cubic strontium palladium oxide (SrPd<sub>3</sub>O<sub>4</sub>) (space group Pm-3n) was studied in r2SCAN, with independent particles, where its extinction coefficient k of the film at 365 nm equals 1.55 and its film refractive index at 365 nm equals 1.89. Within r2SCAN, the (011) surface of HfO2 (space group Pbca) is found to have a surface formation energy of 1.51 J m⁻². Within r2SCAN+rVV10, Ba3LaZr2Ti2N8 (space group Cm) is found to have a volumetric mass density of 5.96 g/cc, a formation energy with respect to competing phases of 69 meV per atom, a cohesive energy E<sub>c</sub> of 6.03 eV atom⁻¹ and a N(E<sub>F</sub>) of 0.26 per eV per atom. Within B3LYP, triclinic CaGe<sub>3</sub>Se<sub>4</sub> (space group P1) is found to have a calculated band gap E<sub>g</sub> of 2.16 eV.